Calculations on a C atom (in C5H5FeO3; bonded to H, 2 C and Fe; one of 3 alike) of the adsorbed product of the step O-Fe(C5H5)* + O3 → O-Fe(C5H5O3)* (earlier: FeCp2 binds at O-H and loses Cp as CpH) on α-cristobalite SiO2(101) with 4.9 single silanols per nm² (coverage 0.61 per nm²) with HSE06 ΔSCF on r2SCAN+rVV10 geometries (remark: its lab check passed, but had no case like this; the product may have lower forms; less sure, as electrons probably drifted into a level that the hole pulls down) yield a core-level C 1s binding energy (from the vacuum level of the adsorbate-free surface, calibrated to one measured line) of 290.24 eV.